calcium rhodium boride (CaRh2B2) (Fddd, orthorhombic) by PBEsol -> DOS within ~0.4 eV of EF 0.223 states/eV per atom
In4AlPSb4 (Imm2) by MACE-MPA-0 (machine-learned potential) -> B0 45 GPa
magnesium vanadium iodide (MgVI4) (R-3m, rhombohedral), substitutional Sr on the Mg site, on 1 of 4 sublattice sites by r²SCAN+D3(BJ)-ATM -> computed largest gap near EF 2.130 eV, computed E_gap (HOMO-LUMO) 2.130 eV
ordered CaIrGa0.5Al0.5 (C2/c, monoclinic), substitutional Au on the Ir site, on 1 of 8 sublattice sites by r²SCAN -> DOS within ~0.4 eV of EF 0.406 states/eV per atom
Sc3AsTe (P21/m, monoclinic), substitutional Bi on the Sc site (12-fold site), on 1 of 18 sublattice sites by PET-MAD-S 1.6 (machine-learned potential) -> substitution energy 0.56 eV
Sc-Ni-Ga compound Sc3Ni2Ga (P4/mmm, tetragonal), substitutional Mn on the Ni site, on 1 of 8 sublattice sites by HISS -> DOS within ~0.4 eV of EF 0.404 states/eV per atom
CoNi3 (P-6m2), (11-20) surface, 7.4 Å film by PBEsol -> net magnetization 0.94 μB per atom
strontium peroxide (SrO2) (Immm, orthorhombic), (001) surface, 9.7 Å thick layer by HSE06 -> E_vac − E_VBM 4.37 eV